Crystal & Method & Remark & Result \\
\hline
V2B3 in contact with O-terminated diamond(111) & DFT-r2SCAN & - & energy per unit interface area -3.69 J m⁻² \\
Zr2Si in contact with GaN(10-10) & r²SCAN with HSE06 band edges & this method failed its lab check & Schottky barrier to the conduction band 0.81 eV; Schottky barrier to the valence band 2.34 eV \\